Calculated properties

ScVSi2 (space group #26), under uniaxial strain of +1.5% in the [001] direction by DFT-PBEsol -> d_max from V to its first coordination shell 2.745 Å, mean transverse normal strain -0.426 %
VNbO4 (space group #65), (010) biaxial strain, ε = +1% by DFT-PBEsol -> d_max from V to its first coordination shell 1.981 Å, relative change in the (010) interplanar spacing -0.470 %
V2SeS (space group C2/m), -1.5% uniaxial strain along [010] by DFT-PBEsol -> d_max from V to its first coordination shell 2.743 Å, mean transverse normal strain 0.369 %
WMo2VS8 (space group Pmm2), +3% biaxial strain in the (001) plane by PBE+D3(BJ) -> d_max from V to its first coordination shell 2.360 Å, relative change in the (001) interplanar spacing -0.833 %
Ag4AlVO6 (space group #22), under uniaxial strain of +1% in the [010] direction by DFT-PBE -> d_max from V to its first coordination shell 2.017 Å, mean transverse normal strain -0.266 %
V2WCN2 (space group #38), (001) biaxial strain, ε = +3% by DFT-PBEsol -> d_max from V to its first coordination shell 2.156 Å, relative change in the (001) interplanar spacing -1.440 %
NaMgVO4 (space group #63), under uniaxial strain of +1% in the [001] direction by DFT-PBEsol -> d_max from V to its first coordination shell 1.750 Å, mean transverse normal strain -0.232 %
VWN2 (space group #44), under uniaxial strain of +2.4% in the [001] direction by DFT-PBE -> d_max from V to its first coordination shell 2.147 Å, mean transverse normal strain -0.441 %
V2NbTa2C5 (space group #71), under uniaxial strain of +1.2% in the [010] direction by DFT-PBE -> d_max from V to its first coordination shell 2.218 Å, mean transverse normal strain -0.182 %
VRuO4 (space group #65) by DFT-PBE -> d_max from V to its first coordination shell 1.911 Å
ZrTaVSi6 (space group P2), +1.5% uniaxial strain along [010] by DFT (r2SCAN) -> d_max from V to its first coordination shell 2.837 Å, mean transverse normal strain -0.232 %
SbVBr8 (space group P2), -4.5% biaxial strain in the (010) plane by PBE+D3(BJ) -> d_max from V to its first coordination shell 2.610 Å, relative change in the (010) interplanar spacing 4.259 %
Pt2Mo-type VNi2 (space group #71) by DFT (r2SCAN) -> d_max from V to its first coordination shell 2.510 Å
TaV3O8 (space group #38) by DFT-PBEsol -> d_max from V to its first coordination shell 2.026 Å
Ti3VC2N2 (space group #8), (001) biaxial strain, ε = -1.2% by DFT-PBEsol -> d_max from V to its first coordination shell 2.145 Å, relative change in the (001) interplanar spacing 0.661 %
NaV2O5 (space group Pmmn), at 6 GPa by DFT-PBEsol -> d_max from V to its first coordination shell 1.981 Å, volume change -14.60 %
TiV2NbO8 (space group #6), (010) biaxial strain, ε = +1% by DFT-PBEsol -> d_max from V to its first coordination shell 1.982 Å, relative change in the (010) interplanar spacing -0.658 %
MoV3O8 (space group C2/m), +1.5% biaxial strain in the (001) plane by DFT (r2SCAN) -> d_max from V to its first coordination shell 1.998 Å, relative change in the (001) interplanar spacing -1.799 %
alpha-vanadium pentoxide, (001) biaxial strain, ε = -3.6% by DFT (r2SCAN) -> d_max from V to its first coordination shell 2.005 Å, relative change in the (001) interplanar spacing 7.702 %
Nb2TiVO8 (space group #8), (001) biaxial strain, ε = -0.8% by DFT-PBEsol -> d_max from V to its first coordination shell 2.199 Å, relative change in the (001) interplanar spacing 0.587 %
VSn3S6Se2 (space group #10), (001) biaxial strain, ε = -0.8% by PBE+D3(BJ) -> d_max from V to its first coordination shell 2.496 Å, relative change in the (001) interplanar spacing 0.946 %
copper metavanadate (space group #2), (010) biaxial strain, ε = -0.75% by DFT-PBEsol -> d_max from V to its first coordination shell 1.987 Å
V2TaNbO8 (space group #71), under uniaxial strain of -0.8% in the [001] direction by DFT-PBE -> d_max from V to its first coordination shell 2.018 Å, mean transverse normal strain 0.131 %
WVO4 (space group #65), under uniaxial strain of -2% in the [100] direction by DFT-PBEsol -> d_max from V to its first coordination shell 1.947 Å, mean transverse normal strain 0.575 %